First-principles data

low-density amorphous InGaZnO₄ (5.53 g/cm³), Zn atom (neighbours O at 1.90, 1.94 and 2.23 Å; H at 1.60 Å; nearest metal Zn at 2.84 Å; 1.6 Å from the defect) at interstitial H (charge -1; as H on metal; nearest metals Zn at 1.6 Å, Zn at 2.0 Å, Zn at 2.6 Å, Ga at 3.1 Å and Ga at 3.2 Å) | LAK on r2SCAN geometries (remark: such values missed their lab check; a learned potential made the glass; usually not the lowest form at this charge) | quadrupole coupling C_Q of ⁶⁷Zn: 38.0 MHz | field-gradient asymmetry η: 0.44
a-InGaZnO (In:Ga:Zn = 1:1:2), Zn atom (bonded to 5 O; 3.98 Å from the defect) at interstitial H (charge -1; as H on metal; nearest metals Zn at 1.7 Å, Ga at 1.7 Å, Zn at 2.9 Å, Zn at 3.0 Å and In at 3.3 Å) | LAK on r2SCAN geometries (remark: such values missed their lab check; a learned potential made the glass; usually not the lowest form at this charge; includes a lasting rearrangement of the glass) | quadrupole coupling C_Q of ⁶⁷Zn: 17.7 MHz